At the HSE level, the In–H complex (In<sub>Si</sub>–H<sub>i</sub>) in c-Si (most stable geometry for each charge state) shows a ΔE<sub>f</sub> (q = 0) at a hydrostatic volume change ΔV/V<sub>0</sub> = -1.5% of 172 meV, a ΔE<sub>f</sub> (q = 0) at a hydrostatic volume change ΔV/V<sub>0</sub> = +1.5% of -171 meV, an E<sub>f</sub>(ε) − E<sub>f</sub>(0) for charge state q = 0, biaxial strain ε = -2% in the (001) plane, most favorable orientation of 248 meV and an E<sub>form</sub>(ε = -1%) − E<sub>form</sub>(ε = 0), uniaxial σ ∥ [110], q = 0, lowest-energy orientation of 50 meV. At the r²SCAN on r²SCAN+rVV10 geometries level, a Hf atom (bonded to 4 O, and to N of the surface) of intact adsorbed Hf(OiPr)4 on β-Si3N4(0001) with 6.0 NH2 and 6.0 NH per nm² (coverage 0.67 per nm²) shows a ground-state Bader charge of Hf of 2.58 e, a Hf Bader charge (core-hole state, incl. hole charge) of 2.71 e and a core-hole-induced increase in the adsorbate's Bader electron count (overestimates CT) of 0.14. At the GGA-PBEsol level, Y-doped layered hexagonal GaN (33.3% of cation sites, layers held flat) (Ga<sub>32</sub>Y<sub>16</sub>N<sub>48</sub> SQS supercell, one configuration, coherent with wurtzite (0001) at +2% biaxial strain) (remark: not checked against measurements) shows a ΔE vs. wurtzite film of 232.5 meV per formula unit. At the r²SCAN+rVV10 level, the band of the symmetric C-H stretch of CH3 bonded to Si (3 modes per cell) at the reacting site after the step O-H* + SiMe3(NMe2) → O-SiMe3* + HNMe2 on hydroxylated m-HfO<sub>2</sub>(001) with 7.6 bridging OH/nm² (1.1 nm² supercell) (remark: such values missed their lab check in r2SCAN+rVV10; the product may have lower forms) shows a harmonic vibrational frequency of the band's lowest mode of 3004 cm⁻¹ and an ω<sub>harm</sub> (highest mode of the band) of 3010 cm⁻¹. At the DD-PBE0 level, N on O's site in amorphous InGaZnO4 of low density (5.53 g/cm³) (at an O site originally bonded to Zn at 1.84 Å, Zn at 1.87 Å, In at 2.11 Å, Fermi level at the conduction band minimum, against ½N2 and ½O2) (remark: a learned potential made the glass; not checked against measurements, and a related check on crystals missed; a single hole may be bound too weakly; one site in one model; may include the glass's own relaxation) shows a defect formation energy, q = 0 of 4.41 eV. At the r²SCAN+rVV10 level, the reaction O-H* + MoCl5 → O-MoCl4* + HCl at a full inhibitor layer of dichlorodimethylsilane (bound by SiMe2Cl2 + H* → SiC2H6Cl* + HCl; 3.6 per nm²), less one molecule per cell, on amorphous Al<sub>2</sub>O<sub>3</sub> with 7.2×10¹⁴ OH/cm² (1.11 nm² surface unit cell) (remark: one patch of a glass that a learned potential made; the slab has a lower form) shows a q<sub>B</sub>(reacting O, TS) from Bader charge analysis of -1.14 e, a q<sub>B</sub>(reacting H, TS) from Bader charge analysis of 0.54 e, a q<sub>B</sub>(reacting Mo, TS) from Bader charge analysis of 2.20 e and a q<sub>B</sub>(reacting Cl, TS) from Bader charge analysis of -0.58 e. According to HISS, oxygen-vacancy–nitrogen complex near the interface of an amorphous Al<sub>2</sub>O<sub>3</sub> film on amorphous In<sub>3</sub>GaZn<sub>2</sub>O<sub>8</sub> (distance from interface 2 into the amorphous In<sub>3</sub>GaZn<sub>2</sub>O<sub>8</sub>: 0.6 Å) (remark: one site in one model; a metastable level in HSE06; includes a wider rearrangement of the stack; the same calculation in HSE06 missed its lab check) has an E<sub>t</sub> − E<sub>v</sub> (+3/+2), a-In<sub>3</sub>GaZn<sub>2</sub>O<sub>8</sub> of 1.99 eV and an E<sub>t</sub> − E<sub>v</sub> (+2/+1), a-In<sub>3</sub>GaZn<sub>2</sub>O<sub>8</sub> of 1.92 eV. At the PBE0-D3(BJ)//ωB97X-D3(BJ) level, dissociative electron attachment to gas-phase BFI yielding BI⁻ + F (remark: not checked against measurements) shows a thermodynamic energy threshold E<sub>thr</sub> at 0 K of 5.07 eV. According to HSE, wurtzite GaN doped with 58.3% Sc on the cation sites (no applied stress, one SQS realization with cell contents Sc<sub>28</sub>Ga<sub>20</sub>N<sub>48</sub>) (remark: this method missed its lab check) has a calculated band-gap energy (counting any defect levels) of 3.7 eV. According to r²SCAN+rVV10, NEt3 adsorbed on amorphous SiO2 with 4.1 OH per nm² (coverage 0.69 per nm², intact) (remark: one small patch, and a learned potential made the glass; the surface is metastable, as it has a lower form; at best metastable, as a reacted form is lower in r2SCAN+rVV10) has a total Bader charge summed over the adsorbate atoms, net of nuclear charge of 0.12 e and a vacuum level shift ΔE<sub>vac</sub> due to adsorption of -0.47 eV. At the RPBE level, the hcp/bcc Re(0001)/Mo(110) heterointerface (stacking from bottom to top, 15:14 coincidence cell, strain ≤ 0.7%, close-packed rows rotated by 11° from one crystal to the next) (remark: the same calculation in r2SCAN missed its lab check; an idealized interface) shows a Re/Mo work of adhesion, Re lower and Mo upper of 4.19 J m⁻². At the r²SCAN level, C (Fd-3m, no. 227) (under [110] uniaxial compressive stress) shows an elastic strain energy per atom under a compressive strain of 22.8% of 1791.6 meV per atom, an elastic strain energy per atom under a compressive strain of 24% of 2002.2 meV per atom, an elastic strain energy per atom under a compressive strain of 24.5% of 2091.0 meV per atom, an elastic strain energy per atom under a compressive strain of 25% of 2175.0 meV per atom and an elastic strain energy per atom under a compressive strain of 26% of 2310.5 meV per atom. At the r²SCAN level, the Σ13 (431)[-111] symmetric tilt grain boundary in CsCl-type NiAl shows a d<sub>min</sub>(Al-Al) of 2.62 Å, a smallest distance between an aluminum atom and any nickel atom of 2.31 Å and a d<sub>min</sub>(Ni-Ni) of 2.50 Å. According to GGA-PBEsol, the Σ3 (11-1)/(-1-15)[1-10] asymmetric tilt grain boundary in fluorite NiSi2 (remark: not checked against measurements; the cut leaves faces that lie above the crystal's plain ones) has a separation work of 2.61 J m⁻². According to scalar-relativistic Hartree-Fock, an isolated pair of neutral Pd and In atoms (lowest electronic state found, classical scattering by the repulsive part of the potential, by centre-of-mass energy) (remark: not checked against measurements) has a cross section for momentum transfer at an energy of 100 eV of 5.38 Å², a cross section for momentum transfer at an energy of 300 eV of 3.44 Å², a cross section for momentum transfer at an energy of 1000 eV of 1.92 Å² and a cross section for momentum transfer at an energy of 3000 eV of 1.05 Å². According to LAK on r²SCAN geometries, a Zn atom (neighbours O at 1.93, 1.96 and 2.00 Å; H at 1.72 Å; nearest metal Zn at 2.65 Å; 1.72 Å from the defect) at interstitial H (charge -1; as H on metal; nearest metals Zn at 1.7 Å, Zn at 1.9 Å, Zn at 2.3 Å, Zn at 2.6 Å and Zn at 3.1 Å) in In-Zn-O in the amorphous phase (In:Zn at. ratio 1:5) (remark: such values missed their lab check; a learned potential made the glass; usually not the lowest form at this charge; the sign means little, as η is near 1) has a ⁶⁷Zn quadrupole coupling constant (C_Q) of -15.2 MHz and an electric-field-gradient (EFG) asymmetry η of 0.90. According to r²SCAN ΔSCF, an O atom (bonded to 1 Al at 1.84 Å and 2 Hf at 2.01 to 2.15 Å; bonded to the added Al; 4.4 Å into the amorphous HfO2 from the electrode's outer plane) at Al on N's site (2.6 Å into the amorphous HfO2 from the electrode's outer plane) in a stack of amorphous HfO<sub>2</sub> layer between (001)-oriented TiN electrodes (remark: atoms' shifts narrowly missed their lab check; one small model of the interface; the stack has a lower, rebuilt form; includes a wider rearrangement of the stack; atoms move off their sites; the shift's zero is unsure by a few tenths of an eV) has an E<sub>B</sub>(O 1s) − ⟨E<sub>B</sub>⟩(O 1s in defect-free amorphous HfO<sub>2</sub>, 3–5.5 Å from the metal) of 0.58 eV. At the ωB97M(2)//PBE0-D3(BJ) level, the gas-phase reaction Al(NEt2)3 + H2O → Al(NEt2)2(OH) + HNEt2 (remark: not checked against measurements; the saddle lies below the separated products; the reactants first form a complex; the barrier from the reactants' complex may be much higher) shows an enthalpy of activation, ΔH‡, at T = 298 K for a single step, with separated reactants as the zero of enthalpy of -54.8 kJ mol⁻¹. At the RPBE//rev-vdW-DF2 level, the reaction Ti(C6H6)2* → Ti(cyclo[CCHCHCHCHCH])(C6H6)* + H* on Si-terminated TiSi(210) (axes b < c < a) shows a reaction barrier measured from the adsorbed reactant of 1.09 eV and a transition-state energy referenced to the vapor-phase reactant of 1.19 eV. According to GGA-PBEsol, the [1-12] step on the (110) surface of Cu (Fm-3m, no. 225) (obtained from the unreconstructed stepped (13 11 -1) surface with single-layer steps and 12.4 Å terraces) (remark: the same calculation in r2SCAN+rVV10 missed its lab check) has a step energy per repeat unit along the edge of 168 meV and a step energy per unit length of 38.4 meV/Å. According to r²SCAN-D4//ωB97X-D3(BJ), gaseous SiBr(OMe) (name: bromo(methoxo)silicon) (remark: not checked against measurements) has a first vertical ionization energy of 9.28 eV, an adiabatic ionization energy (AIE) of 8.71 eV, a vertical electron affinity (VEA) of 0.37 eV, an adiabatic electron affinity of 0.75 eV and a first VDE of the corresponding monoanion of 1.20 eV. At the transition-state theory on rev-vdW-DF2//r²SCAN+rVV10 level, tetrakis(dimethylamido)hafnium adsorbed on a full inhibitor layer of (dimethylamino)trimethylsilane (bound by SiMe3(NMe2) → SiC3H9* + C2H6N*; 1.3 per nm²) on pristine C54-TiSi<sub>2</sub>(001) (1.57 nm² surface unit cell) (remark: not checked against measurements; the slab has a lower form; with estimated vibrations) shows a log10 of the rate constant for non-dissociative desorption in s⁻¹ at 150 °C of 12.9. At the PBE0-D3(BJ)/SMD//B3LYP-D4 with no outer waters and a literature proton hydration energy level, the solution-phase equilibrium [WO<sub>2</sub>(C<sub>2</sub>H<sub>3</sub>O<sub>2</sub>)(OH)<sub>2</sub>(H<sub>2</sub>O)]⁻ ⇄ [WO<sub>2</sub>(C<sub>2</sub>H<sub>3</sub>O<sub>2</sub>)(OH)<sub>3</sub>]²⁻ + H⁺ (solvent: water) (ligand, in any protonation state: acetate) (remark: the same calculation in ωB97M-V/SMD missed its lab check; the method's mean absolute error on like measurements is 4.1 log units) shows a pKa value at 25 °C of 13.0. According to PBE0-D3(BJ)//ωB97X-D3(BJ), the gas-phase dissociative ionization e⁻ + MgCp(NHMe) → MgCp⁺ + NHMe + 2 e⁻ (remark: not checked against measurements) has a thermodynamic energy threshold E<sub>thr</sub> at 0 K of 9.56 eV. At the HSE level, missing O atom near the interface of amorphous ZrO<sub>2</sub> with amorphous SiO<sub>2</sub> (2-coordinated site (all Si) in amorphous SiO<sub>2</sub>, 3.1 Å away from interface 1) (remark: one site in one model; this method missed its lab check) shows a U_eff = E(q+1) + E(q−1) − 2E(q) at q = +1 of -0.92 eV. At the GGA-PBEsol level, wurtzite Ga<sub>0.75</sub>Sc<sub>0.25</sub>N doped with 16.7% Al on the cation sites (fully relaxed, one Ga<sub>28</sub>Sc<sub>12</sub>Al<sub>8</sub>N<sub>48</sub> SQS, lowest unconstrained polarization switching pathway found for 48 f.u.) (remark: not checked against measurements) shows a polarization switching barrier of 83.8 meV per formula unit. At the r²SCAN+rVV10 level, an isolated slab with 8 metal-atom layers built from bulk ferroelectric Pca21 Hf<sub>0.5</sub>Zr<sub>0.5</sub>O<sub>2</sub> in the (101) orientation (polar axis c, Hf and Zr in alternate planes, in-plane lattice relaxed, with areas as cut, with 1 × (OH⁻ added on the positive face and H⁺ added on the negative face) per 37 Å² cell) (remark: not checked against measurements) shows a cation Bader charge averaged over cation layer 7 (layer 1 at the positive polar face) of 2.66 e and a cation Bader charge averaged over cation layer 8 (layer 1 at the positive polar face) of 2.61 e. According to HSE06 on r²SCAN geometries, an O atom (neighbours Ga at 1.91 Å (which has 5 O), Zn at 1.94 Å (4 O), Zn at 2.07 Å (4 O), Zn at 2.22 Å (4 O); 3.93 Å from the defect) at an O vacancy (charge 0; the missing O was bonded to 3 In and 1 Ga; nearest metals Ga at 1.7 Å, In at 2.2 Å, In at 2.5 Å, In at 2.6 Å and Zn at 3.1 Å) in a-In–Ga–Zn–O with cation ratio In:Ga:Zn = 1:3:2 (remark: such values missed their lab check; a learned potential made the glass) has a ¹⁷O NMR quadrupolar coupling parameter C_Q of 4.18 MHz and an electric-field-gradient (EFG) asymmetry η of 0.40. At the optB88-vdW//rev-vdW-DF2 level, the reaction C2H5* → CH3CH* + H* on Pt(111) (remark: not checked against measurements) shows a ΔE of reaction with adsorbates at infinite separation of 0.13 eV. At the ωB97M-V//ωB97X-D3(BJ) level, the gas-phase dissociation Ru(allyl)(CO)2 → Ru(allyl)(CO) + CO (remark: not checked against measurements) shows a bond dissociation energy at 0 K of 1.90 eV. According to PBE0-D3(BJ), the gas-phase reaction Ru(EtCp)Et(CO)2 → Ru(EtCp)H(CO)2 + C2H4 (remark: not checked against measurements) has a reaction enthalpy ΔH<sub>r</sub> at T = 298 K of 71.4 kJ mol⁻¹ and a reaction entropy change at 298 K, 1 bar of 163 J/(mol K). According to HSE, polar orthorhombic (Pca21) ZrO2 with S on 6.25% of the anion sites (stress-free, Zr32O60S4 cell) (remark: not checked against measurements) has a calculated band-gap energy (counting any defect levels) of 3.5 eV.